[BLYP] RbNbSe3 [Cmc21], on the lattice of RbNbS3: density of states within about 0.2 eV of the Fermi level = 0.240 states/eV per atom
[r²SCAN] Sr2Au2CoO2S2 [I4/mmm, tetragonal]: density of states within about 0.2 eV of the Fermi level = 0.140 states/eV per atom, spin polarisation near the Fermi level = -32.68 %, largest spin moment on one atom = 2.422 μB
[r²SCAN] fluorite-type CoSi2 [Fm-3m], -2% uniaxial strain along [111]: density of states within about 0.2 eV of the Fermi level = 0.321 states/eV per atom, mean Fermi velocity = 7.829 10⁵ m/s, Drude plasma energy (mean over directions) = 6.574 eV, Drude plasma energy (in the basal plane) = 6.544 eV, Drude plasma energy (along c) = 6.633 eV, resistivity times mean free path, ρλ (mean over directions) = 9.325 10⁻¹⁶ Ω m² [experiment: unstrained CoSi2 (Fm-3m): plasma energy = 5.8 eV (optical)]
[TASK] Fr2WOCl5 [I4mm, tetragonal], P = 8 GPa: density of states within about 0.2 eV of the Fermi level = 0.367 states/eV per atom
[MS-PBEl] AgZr3 [P-6m2, hexagonal]: density of states within about 0.2 eV of the Fermi level = 1.047 states/eV per atom, mean Fermi velocity = 3.272 10⁵ m/s
[WC] MgCaAuAg [F-43m]: density of states within about 0.2 eV of the Fermi level = 0.463 states/eV per atom, mean Fermi velocity = 8.166 10⁵ m/s
[mBEEF] NbW2MoC4 [Cmm2, orthorhombic]: density of states within about 0.2 eV of the Fermi level = 0.364 states/eV per atom
[vdW-DF-cx] SrPdCd4 [P-6m2, hexagonal], in the unit cell of SrPdAg4: density of states within about 0.2 eV of the Fermi level = 0.507 states/eV per atom
[r2SCAN+D3(BJ)] ordered In0.5Ga0.5P0.75Sb0.25 [R3m, rhombohedral]: density of states within about 0.2 eV of the Fermi level = 0.022 states/eV per atom
[WC] VAgGa2 [P4/mmm, tetragonal]: density of states within about 0.2 eV of the Fermi level = 0.463 states/eV per atom
[HSE06] Hf3TiCN2 [I4mm, tetragonal]: density of states within about 0.2 eV of the Fermi level = 0.375 states/eV per atom
[r2SCAN+rVV10+SOC] Ba2MgInZn2Ga4 [C222] (remark: doubtful): density of states within about 0.2 eV of the Fermi level = 0.395 states/eV per atom
[HSE06] HfNbRuZn [I4/mmm, tetragonal]: density of states within about 0.2 eV of the Fermi level = 0.490 states/eV per atom
[WC] HfVAl2 [P4/mmm]: density of states within about 0.2 eV of the Fermi level = 0.664 states/eV per atom, mean Fermi velocity = 3.644 10⁵ m/s
[r²SCAN] Ta2MoIr [P4/mmm, tetragonal]: density of states within about 0.2 eV of the Fermi level = 0.580 states/eV per atom, mean Fermi velocity = 4.946 10⁵ m/s
[HSE06] Zr2MoAu [Fm-3m]: density of states within about 0.2 eV of the Fermi level = 0.692 states/eV per atom, mean Fermi velocity = 4.382 10⁵ m/s, shear modulus (Hill average) = 55.06 GPa, Young's modulus (Hill average) = 148.0 GPa, elastic constant C11 = 218.9 GPa, elastic constant C12 = 128.0 GPa